Calculated properties

Compound & Symmetry & System & Functional & Remark & Energy per unit cross-sectional area to cleave into two relaxed surfaces [J m⁻²] \\
\hline
ruthenium metal (Ru) & P6₃/mmc, No. 194 & (0001) cleavage through a layer of substitutional Mg on Ru sites, Mg areal density 3.95 nm⁻², i.e. 1 per 4 in-plane primitive cells, uncharged cell, interlayer spacing 2.13 Å at the cut & r2SCAN+rVV10 on r2SCAN geometries & not checked against measurements & 5.50 \\